Computed values

Substitutional germanium on the aluminum site (Ge(Al)) in InGaAlSb3 (Amm2, No. 38) (sublattice concentration 1/4) was studied in hybrid DFT (HSE06), where its density of states within about 0.4 eV of the Fermi level equals 0.278 states/eV per atom. TaNbNi (Fddd, No. 70) was studied in SG4, where its density of states within about 0.4 eV of the Fermi level equals 1.059 states/eV per atom. Within DFT (PBEsol), Ca2Pd2Si (Fdd2, No. 43) is found to have a density of states within about 0.4 eV of the Fermi level of 0.415 states/eV per atom. Substitutional arsenic on the silicon site (As(Si)) (next to 3 Hf and 6 Pt) in Hf3Pt4Si4 (C2/m, No. 12) (sublattice concentration 1/12) was studied in rev-vdW-DF2, where its density of states within about 0.4 eV of the Fermi level equals 0.336 states/eV per atom. Within DFT (LDA), Mg2YPd3 (P4/mmm, No. 123) is found to have a density of states within about 0.4 eV of the Fermi level of 0.428 states/eV per atom. Within hybrid DFT (HSE06), a neutral B interstitial in HfPtCuIn (F-43m) (32-atom cell) is found to have a density of states within about 0.4 eV of the Fermi level of 0.272 states/eV per atom. Within DFT (r2SCAN), Ti5TaN6 (C2/m, No. 12) is found to have a density of states within about 0.4 eV of the Fermi level of 0.435 states/eV per atom. Within optB88-vdW, Pt2PdF9 (P321, No. 150) (remark: doubtful: a missing or small moment may come from starting with too little spin, or none) is found to have a density of states within about 0.4 eV of the Fermi level of 0.435 states/eV per atom. Within DFT (r2SCAN), MgLa3Pt2AuIn2 (Amm2, No. 38) is found to have a density of states within about 0.4 eV of the Fermi level of 0.609 states/eV per atom. ZrTiAg (P4/nmm, No. 129) was studied in MS-B86bl, where its density of states within about 0.4 eV of the Fermi level equals 0.871 states/eV per atom. Pd substituting for Ag in Ag4Al (C2/m) (1 in 24) was studied in DFT (PBEsol), where its density of states within about 0.4 eV of the Fermi level equals 0.290 states/eV per atom. Within DFT (PBEsol), a neutral Be vacancy (site 2 of 3) in Be12Pd (I4/mmm) (52-atom cell) is found to have a density of states within about 0.4 eV of the Fermi level of 0.155 states/eV per atom. Within hybrid DFT (HSE06), Ag6SnSb (P4/mmm, No. 123) (remark: doubtful) is found to have a density of states within about 0.4 eV of the Fermi level of 0.238 states/eV per atom. Within HISS, NbW5Mo2 (I4/mmm, No. 139) is found to have a density of states within about 0.4 eV of the Fermi level of 0.299 states/eV per atom. Ti6GeSi2 (P31m, No. 157) was studied in HISS, where its density of states within about 0.4 eV of the Fermi level equals 0.405 states/eV per atom. Substitutional phosphorus on the nitrogen site (P(N)) in Hf3GaN2 (P63/mmc, No. 194) (sublattice concentration 1/16) was studied in hybrid DFT (HSE06), where its density of states within about 0.4 eV of the Fermi level equals 0.291 states/eV per atom. Substitutional scandium on the tantalum site (Sc(Ta)) in TiTaV2Ge2 (P4mm, No. 99) (sublattice concentration 1/4) was studied in HISS, where its density of states within about 0.4 eV of the Fermi level equals 0.310 states/eV per atom. Within DFT (PBEsol), SnGe8C (Cm, No. 8) is found to have a density of states within about 0.4 eV of the Fermi level of 0.141 states/eV per atom. Zn substituting for In in Ca2Pt3InAl4 (P-4m2) (1 in 4) was studied in DFT (r2SCAN), where its density of states within about 0.4 eV of the Fermi level equals 0.444 states/eV per atom. Within r²SCAN+rVV10, substitutional nickel on the palladium site (Ni(Pd)) (next to 12 Cu) in Pd3Cu7 (P-1, No. 2) (sublattice concentration 1/9) is found to have a density of states within about 0.4 eV of the Fermi level of 0.391 states/eV per atom. Within PBEsol+D3(BJ), Sn4BiP2 (C2/m, No. 12) is found to have a density of states within about 0.4 eV of the Fermi level of 0.429 states/eV per atom. Substitutional lithium on the copper site (Li(Cu)) in Ti5Cu (Cmmm, No. 65) (sublattice concentration 1/6) was studied in DFT (PBEsol), where its density of states within about 0.4 eV of the Fermi level equals 1.461 states/eV per atom. Within r²SCAN+SOC, the neutral titanium vacancy (V(Ti)) in Ti2Mo8Ge3Si3 (P1, No. 1) (32-atom supercell) is found to have a density of states within about 0.4 eV of the Fermi level of 0.545 states/eV per atom. Within SCAN+rVV10, In6GaSn2 (C2/m) is found to have a density of states within about 0.4 eV of the Fermi level of 0.431 states/eV per atom.